compound  system  method  remark  result
the reaction cyclo[CH(O)CHCHCHCH]* → CHCHCHCHCHO* on Cu(111)  -  optB88-vdW//rev-vdW-DF2  not checked against measurements  ΔE_rxn (species adsorbed separately) 0.16 eV
CH₃C(CH)NH(ads) → CH₃C(CH)N(ads) + H(ads) on Si-terminated CoSi₂(111)  -  r2SCAN+rVV10//rev-vdW-DF2  not checked against measurements  ΔE_rxn (species adsorbed separately) 0.25 eV
reaction SiN(CH3)2* + H* → HN(CH3)2* + Si* on Si-terminated TiSi(210) (axes b < c < a)  -  r2SCAN+rVV10//rev-vdW-DF2  not checked against measurements  ΔE_rxn (species adsorbed separately) -0.06 eV
reaction Al(C2H5)2(Cp)* → Al(C2H5)(Cp)* + C2H5* on Al-terminated γ-TiAl(110)  -  r2SCAN+rVV10//rev-vdW-DF2  this method puts whole depositions too far uphill; the slab's lower magnetic state isn't used  ΔE_rxn (species adsorbed separately) -0.18 eV
the reaction Mo(NH2)Cl* → Mo(HCl)(NH)* on Mo/N-terminated β-Mo2N(001)  -  rev-vdW-DF2  this method puts whole depositions too far uphill; the program warned about an electronic state  ΔE_rxn (species adsorbed separately) 2.60 eV
dissociation of adsorbed cyclo[C(CH₃)(NCH₃)N(CH₃)SiH] into cyclo[C(CH₃)(NCH₃)N(CH₃)Si]* and H* on Ir(111)  -  RPBE//rev-vdW-DF2  not checked against measurements; a bond is so stretched that an adsorbate may be little more than its pieces  ΔE_rxn (species adsorbed separately) -0.72 eV
hydroxylated m-ZrO₂(1̄11) surface (4.5 bridging OH/nm²)  reaction Zr(NMe2)4 → Zr(NMe2)3* + NMe2* (with further changes of bonds; Zr(NMe2)4 = tetrakis(dimethylamido)zirconium), 1.33 nm² cell  rev-vdW-DF2//r2SCAN+rVV10  not checked against measurements; other bonds change too  reaction energy from the separated reactants to the adsorbed products -3.57 eV
clean W(110) surface  reaction AlMe3 → AlMe2* + Me* (AlMe3 = trimethylaluminium) at a full inhibitor layer of butanethiol (bound by BuSH → C4H9* + S* + ½ H2; 2.7 per nm²), less one molecule per cell,, 1.48 nm² cell  optB88-vdW//r2SCAN+rVV10  not checked against measurements  reaction energy from the separated reactants to the adsorbed products -1.80 eV
reaction CNH* → NH* + C* on Si-terminated hexagonal MoSi2(10-11)  -  optB88-vdW//rev-vdW-DF2  not checked against measurements  ΔE_rxn (species adsorbed separately) -0.61 eV
CH₃CHC(O)CCHC* dissociation to CH₂CHC(O)CCHC* + H* at the (110) surface of molybdenum  -  rev-vdW-DF2  not checked against measurements  ΔE_rxn (species adsorbed separately) -0.57 eV
CHNH* dissociation to HCN* and H* on NiSi(010) with mixed Ni/Si termination (indexed with b < a < c)  -  optB88-vdW//rev-vdW-DF2  not checked against measurements  ΔE_rxn (species adsorbed separately) 0.22 eV
tmm ligand loss from Ru(tmm)(CO)* to give Ru(CO)* and tmm* on Ru(101̄5)  tmm: trimethylenemethane  RPBE//rev-vdW-DF2  this method puts whole depositions too far uphill  ΔE_rxn (species adsorbed separately) 0.02 eV
amorphous HfO₂ with 6.7 OH/nm²  reaction O-H* + HfI4 → O-HfI3* + HI at a full inhibitor layer of bis(dimethylamino)dimethylsilane (bound by SiMe2(NMe2)2 + H* → SiC4H12N* + C2H7N; 1.7 per nm²), less one molecule per cell,, 1.19 nm² cell  ωB97M-V//r2SCAN+rVV10  not checked against measurements; one patch of a glass that a learned potential made; other bonds change too  reaction energy from the separated reactants to the adsorbed products -2.50 eV; overall reaction energy, separated reactants to separated products -2.04 eV
porous methylated silica glass (SiCOH) containing two CH3 groups per three Si (modeled by Si₂₇C₁₈O₄₅H₅₄)  reaction Si-O + HBr → Si-Br + H-O of one molecule with one Si-O bond, at one 1.61 Å bond picked as typical, with the attacked Si bonded to 4 O, and the leaving O to 2 Si at an angle of 143° to the bond  rev-vdW-DF2 on r2SCAN+rVV10 geometries  the same calculation in r2SCAN+rVV10 missed its lab check on reaction energies; the glass is a bond-switching model  E(product) − E(empty glass) − E(free molecule) 0.41 eV
the reaction NbCl4* → NbCl3* + Cl* on Si-terminated NbSi2(10-12)  -  optB88-vdW//rev-vdW-DF2  this method puts whole depositions too far uphill; the surface itself rearranges  ΔE_rxn (species adsorbed separately) -0.77 eV
*CH₃N → *CH₃ + *N on the Al/Rh-terminated RhAl(110) facet  -  r2SCAN+rVV10//rev-vdW-DF2  not checked against measurements  ΔE_rxn (species adsorbed separately) 0.60 eV
reaction H2* → 2 H* on Si-terminated ZrSi2(021) (axes c < a < b)  -  rev-vdW-DF2  not checked against measurements  ΔE_rxn (species adsorbed separately) -0.97 eV
hydrogenated amorphous silicon nitride (SiN:H) with 20% H (modelled as Si44N62H26)  reaction Si-N + HF → Si-F + H-N of one molecule with one Si-N bond, at one 1.8 Å bond picked as typical, with the attacked Si bonded to 4 N, and the leaving N to 3 Si at angles of 113° and 140° to the bond  rev-vdW-DF2 on r2SCAN+rVV10 geometries  the same calculation in r2SCAN+rVV10 missed its lab check on reaction energies; the glass is a bond-switching model; the attacked bond doesn't fully break  E(product) − E(empty glass) − E(free molecule) 0.61 eV
amorphous SiO₂ with a methylated surface, used as a model of SiOCH, having 2.8 Si-CH₃ and 1.4 OH per square nanometer  reaction AcOH → OAc* + H* (by O-H scission, opening one of the surface's Si-O bonds; AcOH = acetic acid), 1.45 nm² cell  optB88-vdW//r2SCAN+rVV10  not checked against measurements; one patch of a glass that a learned potential made; the slab may have a lower form  reaction energy from the separated reactants to the adsorbed products 0.02 eV
Al(N(CH₃)₂)(C₂H₅)(ad) dissociation to Al(C₂H₅)(ad) + N(CH₃)₂(ad) over Al₃Ta(110) (Al termination)  -  RPBE//rev-vdW-DF2  this method puts whole depositions too far uphill  ΔE_rxn (species adsorbed separately) 0.38 eV
hydroxylated α-Al₂O₃ substrate, (0001) face, bridging OH site density 15.3 nm⁻²  reaction O-H* + O-Si(OEt)3* → (O)2Si(OEt)2* + EtOH (later ligand exchange; following O-H* + Si(OEt)4 → O-Si(OEt)3* + EtOH; the grafted Si is bonded to one O of the surface), 1.37 nm² cell  rev-vdW-DF2//r2SCAN+rVV10  not checked against measurements  E_rxn to fully separated products 1.00 eV; reaction energy to the separated products at the best site found 0.93 eV; ΔE(ads. products), pre-desorption reaction energy 0.33 eV; E_des of the gaseous product 0.68 eV
bare germanium (001) wafer surface, 2×1 reconstructed  reaction Al (second layer) + Ge (top layer) → Al (top layer) + Ge (second layer) (direct exchange between the top two layers; the two bonded atoms swap places directly, with no adatom or vacancy to help), 2.56 nm² cell  rev-vdW-DF2//r2SCAN+rVV10  not checked against measurements  reaction energy (ΔE_rxn) -0.32 eV
surface reaction SiH₃N(CH₃)₂_ads → N(CH₃)₂_ads + SiH₃_ads on NiSi₂(111), Si termination  -  RPBE//rev-vdW-DF2  not checked against measurements  ΔE_rxn (species adsorbed separately) -0.70 eV
*CHNH → *HCN + *H on the Al/Sc-terminated Al₃Sc(111) facet  -  r2SCAN+rVV10//rev-vdW-DF2  not checked against measurements  ΔE_rxn (species adsorbed separately) 0.12 eV
decomposition SiCl₂F* → SiClF* + Cl* over Ni-terminated δ-Ni₂Si(100), indexed with b < a < c  -  rev-vdW-DF2  not checked against measurements  ΔE_rxn (species adsorbed separately) -0.17 eV
elementary step SiCl₂N(CH₃)₂* → N(CH₃)₂* + SiCl₂* on Si-terminated RhSi(011) in the MnP structure (b < a < c setting)  -  rev-vdW-DF2  not checked against measurements  ΔE_rxn (species adsorbed separately) 0.25 eV
*CH₂NH → *CHNH + *H on the Si/Ti-terminated Ti₅Si₃(0001) facet  -  optB88-vdW//rev-vdW-DF2  not checked against measurements; the program warned about an electronic state  ΔE_rxn (species adsorbed separately) -1.51 eV
amorphous Ta₂O₅ with 4.7 OH/nm²  reaction O-H* + Ru(EtCp)2 → O-Ru(EtCp)* + EtCpH (Ru(EtCp)2 = bis(ethylcyclopentadienyl)ruthenium) at a full inhibitor layer of acetic acid (bound by AcOH + OH* → C2H3O2* + H2O; 3.9 per nm²), less one molecule per cell,, 1.27 nm² cell  HSE06-D3(BJ)//r2SCAN+rVV10  not checked against measurements; one patch of a glass that a learned potential made; other bonds change too; the slab has a lower form  reaction energy from the separated reactants to the adsorbed products 0.07 eV; overall reaction energy, separated reactants to separated products 1.30 eV
Si(111) covered by 1 ML H (one per top Si atom)  etch step F2(g) → F (on a further H) + F (on a further Si), with the surface's Si-H parted, which frees HF (the first reaction of F2 near the Si-Si back bond of (*Si)3SiF), 1.15 nm² cell  rev-vdW-DF2//r2SCAN+rVV10  not checked against measurements  reaction energy relative to the separated reactants -6.50 eV
surface reaction HCOOH_ads → COOH_ads + H_ads on Rh(111) with 9.9 × 10¹⁴ cm⁻² of preadsorbed CO  1.01 nm² cell  rev-vdW-DF2  not checked against measurements  ΔE_rxn (species adsorbed separately) 0.41 eV
a-Si₃N₄ surface bearing 4.3 NH₂ groups and 4.3 NH groups per nm²  reaction N-H* + SiPh(OMe)3 → N-SiPh(OMe)2* + MeOH (SiPh(OMe)3 = trimethoxy(phenyl)silane), 1.16 nm² cell  rev-vdW-DF2//r2SCAN+rVV10  not checked against measurements; its edge-sharing tetrahedra may be unusually reactive; one patch of a glass that a learned potential made; the slab has a lower form  reaction energy from the separated reactants to the adsorbed products -0.49 eV; overall reaction energy, separated reactants to separated products -0.33 eV; product desorption energy 0.17 eV
OH-terminated a-WO₃ (4.1 OH/nm²) as a model for tungsten native oxide  reaction O-[C3H9Si]* + MoCl5 → O-MoCl4* + [C3H9Si]Cl at a full inhibitor layer of (dimethylamino)trimethylsilane (bound by SiMe3(NMe2) + H* → SiC3H9* + C2H7N; 2.7 per nm²), less one molecule per cell,, 1.46 nm² cell  optB88-vdW//r2SCAN+rVV10  not checked against measurements; one patch of a glass that a learned potential made; other bonds change too  overall reaction energy, separated reactants to separated products 0.78 eV